Crystal; Symmetry; Method; Result
ordered Ba2SbI0.5Br0.5; R-3m; DFT (r2SCAN); ε_∞ (r2SCAN) 6.00
NiSbTh; P-62m; DFT (r2SCAN); formation energy from the elements -0.7 eV/atom